Computed values

We ran ωB97M-V/C-PCM//B3LYP-D4 with no outer waters on the formation of [MoO2(C6H5O2)2] from [MoO2(C6H5O2)(OH)(H2O)] and C6H6O2 in aqueous solution with release of 2 H2O (ligand, in any protonation state: catecholate) (remark: not checked against measurements, and ωB97M-V/SMD's mean absolute error on binding constants is 8.1 log units) and found that its log10 of the equilibrium constant at 25 °C is 0.1.